Sr3VPO8 (R3m)
functional: HISS
elastic modulus C13: 62.76 GPa
elastic modulus C33: 210.2 GPa
elastic modulus C44: 38.86 GPa
Voigt-Reuss-Hill Poisson ratio ν_VRH: 0.305
polycrystalline longitudinal sound velocity: 5.766 km/s
v_t (polycrystal): 3.054 km/s

FrInO2 (I-42d)
functional: DFT (PBEsol)
elastic modulus C13: 41.67 GPa
elastic modulus C33: 44.56 GPa
elastic modulus C44: 23.30 GPa
Voigt-Reuss-Hill Poisson ratio ν_VRH: 0.346
polycrystalline longitudinal sound velocity: 3.148 km/s
v_t (polycrystal): 1.526 km/s

Ba4CaTe5 (R-3m)
functional: DFT (PBEsol)
elastic modulus C13: 25.67 GPa
elastic modulus C33: 50.37 GPa
elastic modulus C44: 27.46 GPa
Voigt-Reuss-Hill Poisson ratio ν_VRH: 0.266
polycrystalline longitudinal sound velocity: 3.362 km/s
v_t (polycrystal): 1.897 km/s

tetragonal MgSc2SnN4 (I-42m)
functional: DFT (PBEsol)
elastic modulus C13: 118.6 GPa
elastic modulus C33: 169.3 GPa
elastic modulus C44: 67.97 GPa
Voigt-Reuss-Hill Poisson ratio ν_VRH: 0.346
polycrystalline longitudinal sound velocity: 6.809 km/s
v_t (polycrystal): 3.306 km/s

tetragonal VIr2Zn (P4/mmm)
functional: hybrid DFT (HSE06)
elastic modulus C13: 193.3 GPa
elastic modulus C33: 278.6 GPa
elastic modulus C44: 124.5 GPa
Voigt-Reuss-Hill Poisson ratio ν_VRH: 0.314
polycrystalline longitudinal sound velocity: 4.885 km/s
v_t (polycrystal): 2.544 km/s

tetragonal AuPd2Sn (P4/mmm)
functional: DFT (PBEsol)
elastic modulus C13: 155.1 GPa
elastic modulus C33: 196.1 GPa
elastic modulus C44: 53.07 GPa
isotropically averaged Drude plasma energy: 5.411 eV
ħω_p,ab: 5.265 eV
Drude ħω_p (c-axis component): 5.691 eV

B2NP (P-4m2)
functional: vdW-DF2
elastic modulus C13: 90.81 GPa
elastic modulus C33: 455.5 GPa
elastic modulus C44: 183.3 GPa
Voigt-Reuss-Hill Poisson ratio ν_VRH: 0.149
empirical-model Hv: 28.58 GPa
polycrystalline longitudinal sound velocity: 12.22 km/s

stannite Ag2ZnSiS4
functional: vdW-DF2
elastic modulus C13: 42.29 GPa
elastic modulus C33: 78.99 GPa
elastic modulus C44: 21.25 GPa
Voigt-Reuss-Hill Poisson ratio ν_VRH: 0.338
polycrystalline longitudinal sound velocity: 4.384 km/s
v_t (polycrystal): 2.171 km/s

tetragonal PdAu2Zn (I-4m2)
functional: DFT (PBEsol)
elastic modulus C13: 150.0 GPa
elastic modulus C33: 211.5 GPa
elastic modulus C44: 49.72 GPa
isotropically averaged Drude plasma energy: 7.020 eV
ħω_p,ab: 6.060 eV
Drude ħω_p (c-axis component): 8.626 eV

hexagonal BaCu2 (P6/mmm)
functional: HSEsol
elastic modulus C13: 27.84 GPa
elastic modulus C33: 52.03 GPa
elastic modulus C44: 22.15 GPa
Voigt-Reuss-Hill Poisson ratio ν_VRH: 0.291
polycrystalline longitudinal sound velocity: 3.309 km/s
v_t (polycrystal): 1.798 km/s

trigonal SrAg2S2 (P-3m1)
functional: DFT (LDA)
elastic modulus C13: 51.25 GPa
elastic modulus C33: 109.1 GPa
elastic modulus C44: 25.48 GPa
Voigt-Reuss-Hill Poisson ratio ν_VRH: 0.329
polycrystalline longitudinal sound velocity: 4.327 km/s
v_t (polycrystal): 2.183 km/s

rhombohedral Ga4SiGe3O14 (R-3m)
functional: DFT (PBEsol)
elastic modulus C13: 196.7 GPa
elastic modulus C33: 411.6 GPa
elastic modulus C44: 104.6 GPa
Voigt-Reuss-Hill Poisson ratio ν_VRH: 0.397
polycrystalline longitudinal sound velocity: 6.855 km/s
v_t (polycrystal): 2.831 km/s